{"compound": "diamond cubic Si", "space_group": "Fd3̄m", "system": "oxygen in an interstitial position paired with a substitutional indium impurity, charge 0, spin 1/2, about Cs symmetry, nucleus: Si with 4 Si at 2.35 to 2.37 Å, 3.73 Å from the atom with the most spin, mean of 2 alike", "method": "HSE06", "remark": "the isotropic part lacks core polarization", "smallest-magnitude principal value of the ²⁹Si hyperfine tensor [MHz]": -14.4, "²⁹Si hyperfine parameter A_2 (principal values ordered by magnitude) [MHz]": -14.9, "largest-magnitude principal value of the ²⁹Si hyperfine tensor [MHz]": -27.5}